At the r²SCAN level, a neutral gallium vacancy (VGa) in quartz-type GaAsO4 (Ga-rich regime) shows an unrelaxed defect formation energy of 11.21 eV and a ΔM_net of 1 μ_B.
According to r²SCAN+rVV10, Bi3GeS6 (Cmc2_1) has a V/N of 25.0 Å^3/atom.
According to r²SCAN, dilute yttrium incorporated on the molybdenum sublattice (YMo) in Mo15S19 (P6_3/m) has an enthalpy of solution at saturation of 1.41 eV and a relaxation volume ΔV_rel of 3.4 Å³ per solute atom.
According to r²SCAN, hydrogen interstitial migration in fcc Ag has an energy barrier for three-dimensional migration of 0.16 eV.
According to r²SCAN with HSE06 band edges, interstitial sulfur (S_{i}) in spinel MgIn2S4 (remark: further charges may be stable) has an ε(4+/2+) − E_v of 0.47 eV, an E_c − ε(4+/2+) of 2.28 eV, an ε(2+/+) − E_v of 0.56 eV, an E_c − ε(2+/+) of 2.19 eV, an ε(+/0) − E_v of 1.00 eV and an E_c − ε(+/0) of 1.75 eV.
According to r²SCAN with HSE06 band edges, lithium incorporated on the zirconium sublattice (LiZr) in polar orthorhombic ZrO2 (under the most favorable growth conditions for the defect) (remark: further charges may be stable) has a formation energy with the Fermi level at midgap of 0.64 eV.
According to PBE0, fluorine incorporated on the oxygen sublattice (FO) in bixbyite Sc2O3 has an ε(+/0) − E_v of 5.67 eV and an ε(0/-) − E_v of 5.77 eV.
At the r²SCAN level, BaAu5(0001) surface (P6/mmm) (outermost layer BaAu2, subsurface 3 Au) shows an E_vac − E_F of 3.45 eV.
At the r²SCAN level, ZrAl8C7(0001) surface (R-3m) (outermost layer Al, subsurface C, Al and C) shows a surface energy averaged over both terminations of 1.20 J/m^2 and a mean tensile surface stress averaged over in-plane directions of 2.6 N/m.
At the r²SCAN+rVV10 with HSE06 band edges level, silicon incorporated on the aluminum sublattice (SiAl) in InAlTe3 (Cc) (under the most favorable growth conditions for the defect) shows a formation energy with the Fermi level at midgap of 0.97 eV.
According to r²SCAN, Ti2B3(0 1 0) surface (Cmcm) (outermost layer Ti, subsurface B) has a surface relaxation Δz of the outer Ti atoms (relative to the slab center, outward positive) of -0.07 angstrom.
At the HSE06 level, the complex formed by sulfur incorporated on the oxygen sublattice and fluorine incorporated on the oxygen sublattice (SO–FO) in monoclinic HfO2 (P2_1/c) (remark: a level of F_O–S_O may be missing) shows a metastable ε(4+/3+) − E_v of 0.54 eV, a metastable E_c − ε(4+/3+) of 5.15 eV, a metastable ε(3+/2+) − E_v of 2.29 eV, a metastable E_c − ε(3+/2+) of 3.39 eV, a metastable ε(2+/+) − E_v of 1.35 eV and a metastable E_c − ε(2+/+) of 4.34 eV.
At the r²SCAN+U level, the (110) surface of double perovskite Ba2MnMoO6 (Fm-3m) (ending in 2 O over Ba2MnMoO2, from the bulk band edges) shows an electron affinity (EA) of 3.49 eV.
According to HSE06, interstitial oxygen (O_{i}) in kotoite-type Mg3(BO3)2 has an ε(+/0) − E_v of 0.90 eV, an E_c − ε(+/0) of 6.36 eV, an ε(0/2-) − E_v of 3.41 eV and an E_c − ε(0/2-) of 3.85 eV.
According to r²SCAN with HSE06 band edges, magnesium incorporated on the yttrium sublattice (MgY) in Y3BiO7 (P-1) (2i site at (0.46, 0.99, 0.25), in equilibrium with the host's decomposition products) has a formation energy with the Fermi level at midgap of 1.35 eV.
At the r²SCAN level, a neutral niobium vacancy (VNb) in Sr4Nb2O9 (P6_3/m) (Nb-rich regime) shows an unrelaxed defect formation energy of 18.32 eV and a ΔM_net of 1 μ_B.
According to r²SCAN with HSE06 band edges, interstitial bromine (Br_{i}) in Pb2(BO3)Br (P321) has a N_unpaired (q = 0) of 1 and a N_unpaired (q = -1) of 0.00.
According to r²SCAN with HSE06 band edges, aluminum incorporated on the zirconium sublattice (AlZr) in KCuZrS3 (Cmcm) (under the most favorable growth conditions for the defect) has an E_f(q = 0, E_F = E_VBM) of 1.58 eV and an E_f(q = -1, E_F = E_VBM) of 1.59 eV.
At the HSE06 level, the complex formed by a cadmium vacancy and phosphorus incorporated on the tellurium sublattice (VCd–PTe) in zinc-blende CdTe (F-43m) (remark: P_Te–v_Cd(+3) can rearrange into a lower defect; P_Te–v_Cd can rearrange into a lower defect) shows a total magnetic moment in charge state +3 of 0 μ_B.
According to HSE06, a copper antisite on the silicon site (CuSi) in La3CuSiSe7 (P6_3) (remark: further charges may be stable) has an ε(0/-) − E_v of 0.32 eV, an E_c − ε(0/-) of 1.96 eV, an ε(-/2-) − E_v of 0.79 eV, an E_c − ε(-/2-) of 1.49 eV, an ε(2-/3-) − E_v of 1.34 eV and an E_c − ε(2-/3-) of 0.93 eV.
According to r²SCAN, a neutral aluminum vacancy (VAl) in antiperovskite Gd3AlC (Al-rich regime) has an E_f of 2.54 eV.
At the r²SCAN level, the (001) surface of BaGa4 (I4/mmm) (ending in Ga over 2 Ga) shows an E_vac − E_F of 4.19 eV.
According to r²SCAN+rVV10, W2MoSe6(0001) surface (P3m1) (outermost layer Se, subsurface Mo, Se and Se, from the bulk band edges) has an ionization potential of 5.15 eV.
According to r²SCAN+rVV10, FeNbTe2 (P2_1/c) has a distance between nearest iron atoms of 2.38 angstrom, a nearest-neighbour bond length d(Fe–Te) of 2.60 angstrom and a nearest-neighbour bond length d(Fe–Nb) of 2.71 angstrom.
At the r²SCAN+rVV10 level, Gd2PbAt2 (P-3m1) shows a Gd-site μ_spin magnitude (incl. SOC) of 7.08 μ_B.
According to r²SCAN+U+rVV10, CoMoTeO6(0 1 3) surface (P2_12_12) (outermost layer half a layer of O, subsurface half a layer of Te, O (out of CoO2), half a layer of O, Mo, O, O, half a layer of O, CoO (out of CoO2), half a layer of Te, CoO2, half a layer of O and Mo) has a surface energy per unit area of 0.58 J/m^2.
At the r²SCAN with HSE06 band edges level, a zinc vacancy (VZn) in BaZn(CO3)F2 (P6_3/m) (under the most favorable growth conditions for the defect) shows a formation energy with the Fermi level at midgap of -0.06 eV.
According to DD-RSH-CAM, nitrogen incorporated on the tellurium sublattice (NTe) in La2MgZnTe5 (Cmc2_1) (4a site at (0, 0.29, 0.02)) (remark: further charges may be stable) has an ε(+/-) − E_v of 0.16 eV and an E_c − ε(+/-) of 1.24 eV.
At the r²SCAN level, Zr9Mo4B(10-11) surface (P6_3/mmc) (outermost layer half a layer of Mo, subsurface Zr) shows a surface relaxation Δz of the outer Mo atoms (relative to the slab center, outward positive) of -0.21 angstrom.
According to r²SCAN, a neutral barium vacancy (VBa) in Ba20Ga5Ir7O44 (Pm) (1a position, fractional coordinates 0.07, 0, 0.73, barium-rich environment) has an E_f of 6.14 eV.
At the r²SCAN level, the (001) surface of AgAsSeS (Pm) (ending in Ag over S) shows an E_vac − E_F of 4.00 eV.
At the HSE06 level, Cr on Er's site in ErBi2O4Cl (P4/mmm) (remark: further charges may be stable; 4f levels left out) shows an ε(2+/0) − E_v of 0.77 eV and an E_c − ε(2+/0) of 1.68 eV.